Simulation summary

Crystal  Symmetry  System  Method  Remark  Result  experimental value
T′-lanthanum copper oxide(100) surface  -  5.9 Å thick film  PBEsol  -  E_vac − EF 4.33 eV  -
TiSSe  P-3m1  sheet, 4 layers  PET-MAD-S 1.6 (machine-learned potential)  doubtful: it includes the strain energy of another functional's geometry  energy of cleavage -0.09 J m⁻²  -
CsCuO  Cmcm  F substituting for O, 12.5% F  PBEsol  -  total spin magnetic moment of the cell 1 μ_B; maximum local spin moment 0.136 μ_B  -
titanium(II) selenide (TiSe)  Pnma  -  PBEsol  -  formation energy -1.21 eV per atom  TiSe (phase not stated): formation enthalpy -222 kJ/mol (298.15 K, provisional value, uncertainty 42 kJ/mol, phase homogeneity range uncertain, calorimetry)